Simulation summary

OH-terminated α-cristobalite SiO2(101) with 4.9 single Si-OH groups per nm², loss peak (mostly the antisymmetric C-H stretch of CH3 bonded to Si) in the infrared difference spectrum (after less before, reacting groups only, field normal to the surface, 20 cm-1 line width) of the step O-SiMe3* + MgCp2 → O-Mg(C5H5)* + Si(C5H5)Me3 (earlier: SiMe3(NMe2) binds at O-H and loses NMe2 as HNMe2), cell covering 1.6 square nanometres by r2SCAN+rVV10 (remark: such values missed their lab check in r2SCAN+rVV10; the product may have lower forms) -> harmonic vibrational frequency 3097 cm^-1